AM05 predicts that the (11-20) surface of NaTl2CrCl6 (P-3m1) (13.8 Å film) has a net magnetization of 0.3 μB/atom.